Computed values

Formula & Case & Method & Remark & Result \\
\hline
interstitial oxygen near the interface between amorphous Al$_2$O$_3$ and the underlying amorphous InGaZn$_4$O$_7$ & 0.7 Å into the amorphous Al2O3 from interface 1, bonded to 1 Al + 3 Zn at charge +1, bonded to 1 Al + 1 Ga + 1 Zn at charge -2 & TASK & one site in one model; a metastable level in HSE06; the glass itself may hold the carrier; not converged with the cell's size; the same calculation in HSE06 missed its lab check & (-1/-2) charge transition level above the VBM of amorphous InGaZn$_4$O$_7$ 0.48 eV \\
Zn vacancy near the a-HfO$_2$/a-InGaZn$_4$O$_7$ heterojunction & 2.2 Å from interface 1 on the amorphous InGaZn$_4$O$_7$ side & TASK & one site in one model; one charge is only metastable; the glass itself may hold the carrier; the defect moves or rebonds away from this site; includes a wider rearrangement of the stack; a lower state of another sort isn't counted; the same calculation in HSE06 missed its lab check & (+2/+1) charge transition level above the VBM of amorphous InGaZn$_4$O$_7$ -0.07 eV \\